1. trigonal WZrS₃Se in P3m1, substitutional Fe on the W site, substituted fraction x = 1/4: MACE-MPA-0 (machine-learned potential) (remark: doubtful: it includes the strain energy of another functional's geometry) substitution energy 1.75 eV